We ran TASK on a Ga vacancy near the interface of Al2O3 on GaN(0001) (3.4 Å into the GaN from interface 1, the Ga face, (0001), of GaN against Al2O3, at a site bonded to 4 N) (remark: one site in one model; a metastable level in HSE06; not converged with the cell's size; the same calculation in HSE06 missed its lab check) and found that its transition level above valence band of GaN (-2/-3) is 1.14 eV.

We ran TASK on a Si dangling bond (backed by three N) near the interface of Si3N4 on the polar faces of GaN (1.0 Å into the amorphous Si3N4 from interface 2, the N face, (000-1), of GaN against Si3N4) (remark: one site in one model; the same calculation in HSE06 missed its lab check) and found that its transition level above valence band of GaN (+1/0) is 2.65 eV and its transition level above valence band of GaN (0/-1) is 3.09 eV.